Calculated properties

monoclinic HfO2 [P21/c], Mg on Hf's site, charge +1, 1 unpaired electron by DFT-HSE06 -> on-site force constant of Mg along the softest direction 7.3 eV/Å², Mg self-force constant in the principal direction of intermediate stiffness 11.2 eV/Å², Mg self-force constant along the stiffest principal axis 15.3 eV/Å²